DFT-PBE predicts that Zr3TiN2 in Amm2 has a lowest optical phonon at the zone centre (negative if imaginary) of 56.90 cm⁻¹. PBE+D3(BJ) gives Hf2ZrS4Se2 in C2/m a lowest optical phonon at the zone centre (negative if imaginary) of 56.16 cm⁻¹. DFT-PBEsol predicts that MoSi3C4 in P3m1 has a lowest optical phonon at the zone centre (negative if imaginary) of 75.37 cm⁻¹. PET-MAD-S 1.6 (machine-learned potential) predicts that WNbTaC3 in No. 44 has a lowest optical phonon at the zone centre (negative if imaginary) of -38.88 cm⁻¹.